{"formula": "low-density amorphous InGaZnO4 (4.75 g/cm³)", "case": "H atom (neighbours Ga at 1.66 Å (which has 3 O), In at 1.98 Å (3 O); nearest O at 2.77 and 2.80 Å) at an O vacancy holding one H (charge 0; as H on metal; the missing O was bonded to 2 In and 1 Ga; nearest metals Ga at 1.8 Å, In at 2.0 Å, In at 3.0 Å, Zn at 3.1 Å and In at 3.8 Å)", "xc": "DFT (r2SCAN)", "remark": "a learned potential made the glass; this form is never the stable one in HSE06", "N_s↑ − N_s↓ in the atom's PAW sphere [electrons]": 0.001}